r2SCAN+rVV10 run on Mo monomer on Cu(111) with a quarter of the first-layer atoms replaced by Mg (remark: the added element's arrangement is assumed) finished: ΔEex (exchange with a surface atom) = -0.535 eV